Computed values

With HSE06 on r²SCAN geometries, we obtain for an O atom (bonded to 2 In and 1 Zn; 3.56 Å from the defect) at an O vacancy holding one H (charge -1; as H on metal; the missing O was bonded to 1 In, 1 Ga and 2 Zn; nearest metals Ga at 1.2 Å, Ga at 1.7 Å, Ga at 2.8 Å, Zn at 3.0 Å and In at 3.3 Å) in a-InGaZnO4 model prepared by cooling at 3 K/ps (remark: such values missed their lab check; a learned potential made the glass; it may ionize in a larger cell; metals trap two of the electrons, and in HSE06 such forms are almost never as stable as charge +1) a ¹⁷O quadrupole coupling constant (C_Q) of 4.77 MHz.

With r²SCAN, we obtain for an O atom (bonded to 1 In and 3 Zn; 3.71 Å from the defect) at interstitial H (charge +1; as a hydroxyl; nearest metals Zn at 2.3 Å, In at 2.7 Å, Zn at 2.7 Å, Zn at 2.8 Å and In at 2.8 Å) in amorphous In-Zn-O with In:Zn = 1:3 (remark: such values missed their lab check; a learned potential made the glass) a ¹⁷O quadrupole coupling constant (C_Q) of 2.38 MHz and an electric field gradient asymmetry parameter of 0.41.

With HSE06 on r²SCAN geometries, we obtain for an O atom (bonded to 3 In and 1 Zn; 3.89 Å from the defect) at interstitial H (charge -1; as H on metal; nearest metals In at 1.7 Å, Zn at 2.4 Å, Zn at 2.4 Å, Zn at 2.5 Å and In at 2.8 Å) in amorphous In-Ga-Zn oxide (In:Ga:Zn = 3:1:2) (remark: such values missed their lab check; a learned potential made the glass; usually not the lowest form at this charge) a ¹⁷O quadrupole coupling constant (C_Q) of 1.39 MHz.

With r²SCAN with semicore states, we obtain for an O atom (bonded to 2 Ga and 2 Zn at 1.85 to 2.12 Å) in a-In–Ga–Zn–O with cation ratio In:Ga:Zn = 2:1:1 (undefected host, quenched structure no. 7) (remark: such values missed their lab check; a learned potential made the glass) a ¹⁷O quadrupole coupling constant (C_Q) of -3.19 MHz.